First-principles data

With PBEsol, we obtain for the (111) facet of L12 MnPt3 (6.8 Å film) (remark: doubtful: it includes the strain energy of another functional's geometry) an E_surf of 2.2 J m⁻².
With WC, we obtain for the (110) facet of tetragonal Li4SrN2 in I41/amd (5.4 Å film) an E_surf of 1.3 J m⁻².
Calculations on the (001) facet of monoclinic ScAlO3 in C2/m (6.4 Å film) with LDA (remark: doubtful: it includes the strain energy of another functional's geometry) yield an E_surf of 1.2 J m⁻².
Calculations on the (11-20) surface of MnNiSeTe in P3m1 (5.8 Å film) with PBE yield an E_surf of 0.2 J m⁻².
With PBEsol, we obtain for the (100) surface of K5Ba2Sb3 in I4/mmm (5.8 Å film) an E_surf of 0.3 J m⁻².
Calculations on the (11-20) facet of trigonal WSiC2 in P3m1 (6.2 Å film) with PET-OMat-S (machine-learned potential) yield an E_surf of 2.0 J m⁻².
Calculations on the (010) surface of WMoGeSi3 in Amm2 (4.6 Å film) with PBEsol yield an E_surf of 2.3 J m⁻².
Calculations on the (100) surface of Ga2AlAs3 in I-4m2 (8.1 Å film) with LAK (remark: doubtful: it includes the strain energy of another functional's geometry) yield an E_surf of 0.8 J m⁻².
Calculations on the (010) facet of orthorhombic PdNiGe2 in Pmc21 (11.9 Å film) with LDA yield an E_surf of 1.8 J m⁻².
Calculations on the (110) surface of fluorite-type Al2Cu in Fm-3m (8.2 Å film) with PBEsol (remark: doubtful: it includes the strain energy of another functional's geometry) yield an E_surf of 1.5 J m⁻².
Calculations on the (11-20) surface of Ga2AlN3 in P3m1 (4.7 Å film) with LDA (remark: doubtful: it includes the strain energy of another functional's geometry) yield an E_surf of 2.5 J m⁻².
Calculations on the (010) facet of orthorhombic Ga3P2As in Imm2 (17.5 Å film) with LDA yield an E_surf of 1.0 J m⁻².
With PET-MAD-S 1.6 (machine-learned potential), we obtain for the (010) facet of monoclinic Ge2Sb2Te5 in Cm (6.0 Å film) an E_surf of 0.1 J m⁻².
With PBEsol, we obtain for the (10-10) facet of Ru (14.0 Å film) an E_surf of 3.4 J m⁻².
With PBEsol, we obtain for the (010) facet of monoclinic MgSb2 in P21/m (4.0 Å film) an E_surf of 0.5 J m⁻².
With PBE, we obtain for the (110) facet of tetragonal WB (5.5 Å film) (remark: doubtful: it includes the strain energy of another functional's geometry) an E_surf of 2.6 J m⁻².
Calculations on the (010) facet of monoclinic NiAgAl2 in C2/m (7.1 Å film) with vdW-DF (remark: doubtful: it includes the strain energy of another functional's geometry) yield an E_surf of 1.2 J m⁻².
With PET-OMAD-S (machine-learned potential), we obtain for the (0001) facet of hexagonal GeO2 (13.3 Å film) an E_surf of 0.6 J m⁻².
With LDA, we obtain for the (11-20) facet of trigonal CrPtTe2 in P-3m1 (6.2 Å film) (remark: doubtful: it includes the strain energy of another functional's geometry) an E_surf of 0.7 J m⁻².
With PBEsol, we obtain for the (111) facet of β1-Ni3Si (4.0 Å film) (remark: doubtful: it includes the strain energy of another functional's geometry) an E_surf of 2.2 J m⁻².
Calculations on the (010) surface of HfSnO4 in Cmmm (10.3 Å film) with PBEsol (remark: doubtful: it includes the strain energy of another functional's geometry) yield an E_surf of 1.4 J m⁻².
With PBE, we obtain for the (110) facet of cubic CaMgGe in F-43m (19.2 Å film) an E_surf of 0.7 J m⁻².
With PBE, we obtain for the (010) facet of orthorhombic ordered Sc0.8Al0.2N in Immm (8.9 Å film) (remark: doubtful: it includes the strain energy of another functional's geometry) an E_surf of 1.1 J m⁻².
Calculations on the (11-20) facet of rhombohedral KYS2 in R-3m (6.1 Å film) with PBE yield an E_surf of 0.7 J m⁻².
With SevenNet-l3i5 (machine-learned potential), we obtain for the (110) facet of orthorhombic SiO2 in C2221 (12.9 Å film) an E_surf of 1.7 J m⁻². Experiment gives SiO2 (amorphous) a mean surface energy of 0.259 J/m² (296 K, surface enthalpy, dried precipitated silica gel, heat of solution calorimetry).
With PET-OMat-S+D3(BJ) (machine-learned potential), we obtain for the (100) facet of tetragonal ordered In0.5Al0.5P in P-4m2 (10.0 Å film) an E_surf of 1.0 J m⁻².
Calculations on the (110) facet of cubic IrCoAl2 in Fm-3m (4.1 Å film) with PET-OMat-S (machine-learned potential) yield an E_surf of 2.0 J m⁻².
Calculations on the (11-20) facet of rhombohedral ordered In0.2Ga0.8Sb in R3m (8.9 Å film) with r2SCAN (remark: doubtful: it includes the strain energy of another functional's geometry) yield an E_surf of 0.5 J m⁻².
Calculations on the (010) facet of monoclinic ordered NiGe0.5Si0.5 in P21/m (10.1 Å film) with PBEsol yield an E_surf of 1.9 J m⁻².
Calculations on the (010) facet of rhombohedral ordered Mg0.4Zn0.6Te in R3m (8.7 Å film) with r2SCAN+D4 yield an E_surf of 0.4 J m⁻².
Calculations on the (010) surface of MgCdZn2O4 in Amm2 (8.0 Å film) with PBE yield an E_surf of 1.8 J m⁻².
With PBE, we obtain for the (11-20) facet of hcp Re in P63/mmc (8.3 Å film) an E_surf of 3.1 J m⁻².